DFT results

* LaInSb2 (space group P4/mmm): r2SCAN+rVV10 absorptive part of the interband relative permittivity at 3 eV 13, absorptive part of the interband relative permittivity at 5 eV 6.3
* Zr3IrPd2 (space group #65): r²SCAN Zr 4d partial density of states at the Fermi level per eV per Zr atom 1.21, Ir 5d partial density of states at the Fermi level per eV per Ir atom 0.39, Pd 4d partial density of states at the Fermi level per eV per Pd atom 0.31
* C10H17NO3 (space group #4): r2SCAN+rVV10 minimum C–H interatomic distance 1.09 Å, minimum C–O interatomic distance 1.23 Å, minimum C–N interatomic distance 1.35 Å
* nickel ultraphosphate (space group #2): r2SCAN+U shifted to the HSE06 gap long-wavelength refractive index 1.61, ε∞ 2.59, RI at 589 nm 1.62, static electronic birefringence 0.020, birefringence (λ = 589 nm) 0.021, V-number 73